Mg4SSe2Te (P-4m2), +0.8% uniaxial strain along [110] by PET-OMat-S (machine-learned potential) -> volume 27.7 Å³ per atom
LaTi2Si4 (I4/mmm) by DFT-PBEsol -> lowest optical phonon at the zone centre (negative if imaginary) 94.54 cm⁻¹, resistivity from phonons at 300 K (in the basal plane) 44.65 μΩ cm, resistivity from phonons at 300 K (along c) 44.95 μΩ cm, electron-phonon coupling constant λ 0.495, electrons' mean free path at 300 K 5.183 nm